crystal	symmetry	theory	calculated minimum vertical band gap [eV]
In3AlN4	Pm	PBEsol+D3(BJ)	0.462